Calculated properties

[LAK on r2SCAN geometries] amorphous Ga2O3, O atom (bonded to 3 Ga; 3.63 Å from the defect) at an O vacancy holding one H (charge +1; as H on metal; the missing O was bonded to 3 Ga; nearest metals Ga at 1.9 Å, Ga at 2.1 Å, Ga at 2.1 Å, Ga at 3.0 Å and Ga at 3.2 Å) (remark: such values missed their lab check; a learned potential made the glass): ¹⁷O C_Q = 4.83 MHz
[r2SCAN] amorphous In-Ga-Zn oxide (In:Ga:Zn = 1:3:2), O atom (bonded to 1 In and 2 Ga; 3.00 Å from the defect) at an O vacancy (charge 0; the missing O was bonded to 2 Ga and 1 Zn; nearest metals Ga at 1.5 Å, Ga at 1.6 Å, Zn at 1.9 Å, Ga at 3.5 Å and Zn at 3.5 Å) (remark: such values missed their lab check; a learned potential made the glass): ¹⁷O C_Q = 5.60 MHz, quadrupole asymmetry parameter η = 0.05
[HSE06] monoclinic HfO2 (P21/c), S on O's site next to interstitial O, in its lowest form at each charge (remark: not checked against measurements): V_rel (q = -2, EF = VBM) = 8.5 Å³, relaxation volume at charge -2, Fermi level at the bottom of the conduction band = 8.4 Å³, rate of change of the formation energy with equibiaxial tensile strain in (001), charge -2, Fermi level at the top of the valence band = -222 meV/%, strain sensitivity of the charged-state formation energy at the VBM, q = -2, uniaxial tensile stress along [100], signed per unit tensile strain = -65 meV/%
[r2SCAN] amorphous Ga-Zn oxide (Ga:Zn = 1:1), O atom (bonded to 2 Ga and 1 Zn; 3.31 Å from the defect) at an O vacancy (charge +2; the missing O was bonded to 2 Ga and 1 Zn; nearest metals Ga at 2.0 Å, Ga at 2.1 Å, Zn at 2.5 Å, Ga at 3.3 Å and Ga at 3.4 Å) (remark: not checked against measurements; a learned potential made the glass; without the cell's charged background, about 0.2 eV higher per unit of positive charge; with the core hole its sign may differ): initial-state chemical shift of the O 1s binding energy from its mean in the defect-free film = 0.24 eV, ΔEB(O 1s, initial state) with respect to the same site in the defect-free cell = 0.12 eV
[DD-r2SCAN] α-Al2O3 (R-3c), interstitial Mo, net spin 1 μB at charge +1 and 0 μB at charge 0 (remark: such values missed their lab check): photon energy of vertical emission on electron capture at charge +1, if radiative = 1.74 eV, vertical photoionisation energy for electron release from charge state 0 = 4.06 eV, vertical PL energy, valence band hole captured by the defect at q = 0 = 6.09 eV, Franck-Condon photoionization energy for hole release from charge +1 = 8.41 eV
[PBEsol on HSE06 geometries] wurtzite AlN (P63mc), Ge on Al's site next to Ge on Al's site, charge -1, spin 1/2, about Cs symmetry, nucleus: Ge with 3 N at 2.02 to 2.04 Å, part of the defect, 2.81 Å from the atom with the most spin (remark: this charge is never the stable one; the isotropic part lacks core polarization): ⁷³Ge isotropic HF parameter a = -92.9 MHz, anisotropic ⁷³Ge hyperfine coupling constant b (A∥ = a + 2b) = -2.85 MHz
[HSE06] H interstitial in the interfacial region of Al2O3 on In-terminated (001) InAs, 1.0 Å into the InAs from interface 2, the lower cation-terminated (001) face of InAs against Al2O3, bonded to 1 O at charge +1, bonded to 1 In at charge -1 (remark: one site in one model; one charge is only metastable; not converged with the cell's size; its depth differs with its charge; this method missed its lab check; includes rebonding): ΔQ between the relaxed geometries of charge states +1 and -1 = 13.8 amu^½ Å
[ωB97M-V//r2SCAN+rVV10] (11-20)-oriented α-AlF3, reaction Al* + 3 F* + 3 HI(g) → Al vacancy + AlI3(g) + 3 HF(g) at a top Al atom (originally bonded to 5 F), 1.39 nm² surface cell (remark: r2SCAN+rVV10 missed its lab check on which materials etch): ΔE_overall per atom removed = 5.02 eV
[binary-encounter-Bethe (BEB) theory on G0W0 levels//ωB97X-D3(BJ)] gaseous tBuNHNH2, name: tert-butylhydrazine (remark: not checked against measurements): energy of the electron-impact ionisation cross-section maximum = 74 eV
[PBEsol] polar orthorhombic (Pca21) ZrO2 with N on 1.56% of the anion sites and H on 1.56% of the anion sites, homogeneous switching via polar/spacer layer exchange, stress-free Zr32O62NH cell (remark: the same calculation in r2SCAN+rVV10 missed its lab check; real films switch at far lower fields): intrinsic Ec from the steepest slope of the path (forward) = 10.6 MV/cm, intrinsic coercive field from the maximum slope of the switching path, backward = 8.1 MV/cm
[PBEsol on HSE06 geometries] bixbyite In2O3 (Ia-3), Co on In's site, charge -1, spin 3/2, on the In site with 6 O at a mean 2.19 Å, about C2 symmetry: spin population summed over all Co atoms = 2.67 electrons, spin population summed over all In atoms = -0.03 electrons, spin population summed over all O atoms = 0.36 electrons
[ωB97X-D3(BJ)] gas-phase formation of Sc(NH2)2Br and HBr from Sc(NH2)Br2 and NH3 by protonolysis: new Sc–N bond length in the first product = 1.97 Å, Mayer bond order of the new Sc-N bond in the first product = 1.06, first product's Hirshfeld charge on scandium = 0.71 e, length of the new hydrogen–bromine bond in the second reaction product = 1.42 Å, Mayer bond order of the second product's new hydrogen–bromine bond = 0.99